Q: What does DFT (r2SCAN) give for Al$_2$ZnMn (#139)?
A: The highest spin moment in any atom-centred sphere is 3.04 μB.

Q: What does hybrid DFT (HSE06) give for Ba3Po2Se (P-3m1)?
A: The calculated bandgap is 2.06 eV.

Task: estimate the DFT (r2SCAN) result for GaAuIrLa$_2$ (#11).
Answer: reflectivity at 450 nm 46 %, reflectivity at 550 nm 50 %, reflectivity at 633 nm 51 % and reflectivity at 650 nm 51 %

Q: What does r2SCAN+rVV10 give for GaInSr$_2$Te$_5$ (#36)?
A: The magnitude of the Ga quadrupole coupling constant is 8.48 MHz and the max. NQR freq. (Ga) is 4.80 MHz.

Task: estimate the DFT (r2SCAN) result for Au$_4$Sc$_3$Ge$_2$ (#189).
Answer: bulk modulus B 122 GPa

Q: What does hybrid DFT (HSE06) give for C$_{14}$H$_{10}$IN (#9)?
A: The calculated direct band gap is 4.22 eV, the calculated electronic band gap E$_g$ with SOC included is 4.12 eV and the calculated lowest direct energy gap with spin–orbit effects is 4.20 eV.

Task: estimate the r2SCAN+rVV10 shifted to the HSE06 gap result for Sb$_{16}$Se$_{21}$S$_3$ (#2).
Answer: long-wavelength refractive index 3.79, high-frequency relative permittivity 14.3, n(589 nm) 5.14, long-wavelength birefringence 0.632, refractive-index anisotropy at 589 nm 1.502 and lowest photon energy with direct absorption coefficient α$_{dir}$ ≥ 1 μm⁻¹ 1.60 eV

Task: estimate the r2SCAN+U result for V$_2$AuO$_6$ (#2).
Answer: Curie–Weiss θ -94 K